Simulation summary

[ωB97M-V//ωB97X-D3(BJ)] the gas-phase ion-pair formation e⁻ + GeEt → Ge⁻ + C2H5⁺ + e⁻ (remark: not checked against measurements): reaction threshold energy from thermochemistry at 0 K = 9.26 eV
[ωB97M-V//ωB97X-D3(BJ)] dissociative electron attachment to gas-phase TaCl3Br yielding TaCl3⁻ + Br (remark: not checked against measurements; a ground state's spin is unsure): reaction threshold energy from thermochemistry at 0 K = 2.25 eV
[B2GP-PLYP-D3(BJ)//ωB97X-D3(BJ)] dissociative electron attachment to gas-phase CH2FO yielding HCOF⁻ + H, parent molecule: fluoromethoxy radical (remark: not checked against measurements): reaction threshold energy from thermochemistry at 0 K = 0.95 eV
[B2GP-PLYP-D3(BJ)//ωB97X-D3(BJ)] the gas-phase dissociative ionization e⁻ + ZrBr → Zr⁺ + Br + 2 e⁻ (remark: not checked against measurements; includes a large, rough spin-orbit shift; a ground state's spin is unsure; an atom's spin-orbit lowering may be too small): reaction threshold energy from thermochemistry at 0 K = 10.54 eV